r2SCAN+rVV10 run on V2GaC (0001)/Al (100) stack, coincidence cell 4 finished: separation work = 4.15 J m-2, d_min (film–substrate) = 2.62 angstrom, interfacial contact potential = 0.476 eV
r2SCAN+rVV10 with HSE06 band edges run on hexagonal MoTe2 (0001)/Cu2O (111) stack finished: valence band offset Ev(MoTe2) − Ev(Cu2O) = 0.0358 eV, conduction band offset Ec(MoTe2) − Ec(Cu2O) = -0.708 eV
r2SCAN+rVV10 run on Al (110)/LuNbO4 (010) stack (remark: this method failed a lab check: work of separation) finished: separation work = 0.740 J m-2
r2SCAN+rVV10 with HSE06 band edges run on Pm-3m ScPt(110) on Fm-3m KH(110) (remark: this method failed a lab check: a barrier's change between two metals on one substrate) finished: n-type Schottky barrier height = 1.26 eV, p-type Schottky barrier height = 3.24 eV